{"compound": "amorphous InGaZnO4", "system": "random O atom, defect-free", "method": "LAK with a full core hole on r²SCAN geometries", "remark": "such values missed their lab check; a learned potential made the glass", "intensity-weighted mean energy of O K-edge absorption in the 528–548 eV range, averaged over the 6 sites where the absorber bonds to 2 In, 1 Ga and 1 Zn, with spectra broadened by 1 eV and calibrated to the measured peak of ZnO [eV]": 538.52, "average centre of mass of the K-edge X-ray absorption spectra of the 3 oxygen atoms bound to 2 In and 2 Zn, taken between 528 and 548 eV with 1 eV broadening on an energy axis calibrated to the measured ZnO peak [eV]": 538.38, "average centre of mass of the K-edge X-ray absorption spectra of the 3 oxygen atoms bound to 3 In and 1 Ga, taken between 528 and 548 eV with 1 eV broadening on an energy axis calibrated to the measured ZnO peak [eV]": 538.62, "average centre of mass of the K-edge X-ray absorption spectra of the 5 oxygen atoms bound to 3 In and 1 Zn, taken between 528 and 548 eV with 1 eV broadening on an energy axis calibrated to the measured ZnO peak [eV]": 538.33, "average centre of mass of the K-edge X-ray absorption spectra of the 5 oxygen atoms bound to 1 In and 2 Ga, taken between 528 and 548 eV with 1 eV broadening on an energy axis calibrated to the measured ZnO peak [eV]": 538.62, "intensity-weighted mean energy of O K-edge absorption in the 528–548 eV range, averaged over the 3 sites where the absorber bonds to 1 In, 2 Ga and 1 Zn, with spectra broadened by 1 eV and calibrated to the measured peak of ZnO [eV]": 538.53}